tetragonal In2NaPSe2 (space group I-4m2) was studied in r²SCAN+rVV10, where its ΔEf equals -0.75 eV atom⁻¹.
Within r2SCAN, orthorhombic Sc4TeSe3 (space group Pmmm) is found to have an atomic volume of 21.7 Å3/atom.
tetragonal Cd9Ag2Ca (space group I4_1/amd) was studied in r2SCAN, where its atomic volume equals 21.9 Å3/atom.
Within r²SCAN+rVV10, tetragonal Th4Si3S (space group I4/mmm) is found to have an elongation of the Wulff shape of 1.04, a degree of flatness of the equilibrium particle shape of 1, an average surface energy of the equilibrium crystal shape of 1.13 J/m², a 5 nm particle formation energy of -0.822 eV atom⁻¹, an equilibrium morphology sphericity of 0.82 and a {001} Wulff area fraction of 28.6 %.